compound & space group & system & expt. & theory & remark & density of states within about 0.4 eV of the Fermi level [states/eV per atom] & spin polarisation near the Fermi level [%] & largest spin moment on one atom [μB] & energy relative to the unstrained cell [meV/atom] & mean in-plane stress, positive in tension [GPa] \\
\hline
Fe3O4 & Fd-3m & (110) plane strained biaxially by +0.8% & unstrained Fe3O4 (Fd-3m): ordered moment = 4 μB (powder, for Fe, 298 K, A (tetrahedral) site, room temperature uncertain) & DFT-PBEsol & not the ground state & 0.875 & -92.62 & 3.365 & 0.740 & 1.736 \\